DFT results

Crystal, System, Method, Remark, Result
H_i point defect near the interface of a-Al2O3 on a-InGaZnO4, "0.1 Å into the amorphous Al2O3 from interface 2, bonded to 1 O at charge +1, bonded to 1 Ga at charge -1", HSE06, "one site in one model; one charge is only metastable; the H stays a proton, with its electrons on the stack's own atoms; its depth differs with its charge; this method missed its lab check; includes rebonding", "Franck–Condon (vertical) transition level from charge 0 to +1, above Ev of a-InGaZnO4 1.90 eV; E(q = +1, geometry of q = 0) − E(q = +1, relaxed geometry) 3.35 eV; mass-weighted displacement ΔQ between charge states +1 and 0 13.2 amu^½ Å"
oxygen vacancy near the a-SiO2/a-InGaZnO4 interface, "6.4 Å into the amorphous InGaZnO4 from interface 1, at a site bonded to 1 Ga + 1 In + 1 Zn", HSE06, one site in one model; a metastable level; the glass itself may hold the carrier; this method missed its lab check; includes rebonding, "Franck–Condon (vertical) transition level from charge +1 to 0, above Ev of a-InGaZnO4 3.17 eV; E(q = 0, geometry of q = +1) − E(q = 0, relaxed geometry) 0.99 eV; Franck–Condon (vertical) transition level from charge 0 to +1, above Ev of a-InGaZnO4 0.82 eV; E(q = +1, geometry of q = 0) − E(q = +1, relaxed geometry) 1.36 eV; mass-weighted displacement ΔQ between charge states +1 and 0 7.6 amu^½ Å"